1. gas-phase reaction ReCp(C2Me2)(CO)2 → ReCp(C2Me2)(CO) + CO, C2Me2: 2-butyne: r2SCAN-D4//PBE0-D3(BJ) (remark: not checked against measurements) enthalpy of bond dissociation at 298 K 176.9 kJ/mol
2. 4H-SiC [P63mc], N on C's site next to interstitial O, 4H polytype, charge 0, spin 1/2, on the quasi-cubic site of C, about Cs symmetry, nucleus: N with 4 Si at 1.81 to 1.95 Å, part of the defect, 1.95 Å from the atom with the most spin: r2SCAN on HSE06 geometries (remark: this charge is never the stable one) e²Qq/h (¹⁴N) -1.63 MHz, Voronoi spin population of the atom 0.060 electrons
3. aqueous-phase hydrolysis of the Hf-O linkage by H3O⁺ in the Hf(OH)2F-OHf(OH)3 cluster representing HfO2, 3 further explicit waters, etchant at 1 mol/L, hydrolysis: ωB97M-V/C-PCM//B3LYP-D4 (remark: this method missed its lab check; includes the metal's uptake of water; the metal may hold too few waters; forms with a further bridge, which can be much lower, were left out) ΔG(separated reactants → reactant complex) at 25 °C -186.8 kJ/mol, free energy change from the separate reactants to the Hf-O bond-breaking transition state at 25 °C -116.1 kJ/mol, Gibbs free energy of the product complex relative to the separated reactants at 25 °C -131.9 kJ/mol
4. formation of CH3CC* and H* from adsorbed CH3CCH on (010)-oriented ScSi with Sc/Si surface termination (Miller indices for c < a < b): harmonic transition-state theory on optB88-vdW//rev-vdW-DF2 (remark: the same calculation in rev-vdW-DF2 missed its lab check on barriers) log10 kf(200 °C) in s⁻¹ 7.6, log10 kf(300 °C) in s⁻¹ 8.7, log10 kf(400 °C) in s⁻¹ 9.6, 300 °C reverse rate constant per site at unit coverages, log10(k/s⁻¹) 5.7, log10 of the probability of reaction per surface impingement from the gas at 300 °C 0.0
5. gaseous YCl3(NH3)⁺, doublet, cation of: amminetrichloroyttrium: ωB97X-D3(BJ) max. bond angle Cl-Y-N 112 deg
6. Zr in place of Hf at the 180° domain wall on (010) in polar orthorhombic (Pca21) Hf0.5Zr0.5O2, with the tetragonal pattern reversed and the polar layers in register, which is locally Pbca, cations ordered in planes that alternate along c, at +1% biaxial strain across the polar axis, charge 0, defect at (0, 0, 0) of the non-polar parent's cell, one defect per 53 Å² of wall, wall moving with oxygen crossing the cation plane: PBEsol on r2SCAN+rVV10 geometries (remark: not checked against measurements) domain-wall step barrier through the defect, easier direction 0.760 eV, activation energy for the domain wall to step through the defect (harder direction) 0.765 eV, maximum cumulative energy rise as the domain wall passes the defect, easier direction 0.766 eV, overall migration barrier of the domain wall past the defect in the harder direction 0.768 eV, DW migration barrier, defect-free, same wall area 0.762 eV
7. gaseous FeOCl⁻, quintet, anion of: chlorooxoiron: ωB97X-D3(BJ) distance between Fe and O 1.663 Å, distance between Fe and Cl 2.278 Å, angle between the Fe–Cl and Fe–O bonds 180 deg
8. Si–Ge bond cleavage in Si(GeH3)3-GeH3 (a cluster model of SiGe) by F⁻ in aqueous solution, 3 further explicit waters, etchant at 1 mol/L, associative path: LC-ωPBE-D3(BJ)/SMD//B3LYP-D4 (remark: this method missed its lab check; the change with temperature is unreliable; ωB97M-V's barriers for Ge and SiGe are far above those from measured etch rates) log10 of the reaction rate per bond in 1/s from the Eyring equation at 80 °C with 1 M etchant -7.2